## Fe7Mn3 (P3m1)
MEAM (force field) results
lowest optical phonon at the zone centre (negative if imaginary): 31.96 cm⁻¹

## In$_2$Ga$_2$Al$_3$As$_7$ (R3m, #160), on the lattice of In2Ga2Al3P7
hybrid DFT (HSE06) results
theoretical band gap: 1.3 eV

## Fe$_5$Co$_4$Pt (P4/mmm, #123), +1.2% uniaxial strain along [001]
DFT (PBEsol) results
density of states within about 0.2 eV of the Fermi level: 0.774 states/eV per atom
spin polarisation near the Fermi level: -57.41 %
largest spin moment on one atom: 2.787 μB
energy relative to the unstrained cell: 0.609 meV/atom
uniaxial stress, positive in tension: 1.417 GPa

## ordered InAs$_{0.25}$Sb$_{0.75}$ (I$\bar{4}$2m, #121)
DFT (PBEsol) results
bulk modulus: 46 GPa

## SrYAuS$_3$ (P2$_1$/m, #11)
DFT (PBEsol) results
volume: 23 Å³/atom

## Ag$_3$TlGa$_2$S$_6$ (I$\bar{4}$, #82)
DFT (r2SCAN) results
bulk modulus: 62 GPa

## MoZn$_5$ (P$\bar{6}$2m, #189)
DFT (PBEsol) results
remark: without LO-TO splitting
top optical phonon: 258 cm-1

## ZnS (P42/mnm)
hybrid DFT (HSE06) results
density: 3.863 g/cm³
mean distance to the nearest neighbour: 2.320 Å
lattice constant a: 6.593 Å
lattice constant c: 3.854 Å
mean distance from the Zn site to its 4 nearest neighbours: 2.352 Å
measured: ZnS (wurtzite, P63mc): density = 4.0859 g/cm³ (298 K, X-ray diffraction)